Calculated properties

compound & symmetry & theory & result \\
\hline
(110) Sr₂Ge surface & Fm-3m & r2SCAN meta-GGA & surface energy 0.59 J/m2 \\
Li4Sr4Ga3AlN8 & P1 & r2SCAN+U, at the ground state's structure & estimated energy separation from the Ce³⁺ 5d state to the conduction band minimum 0.49 eV \\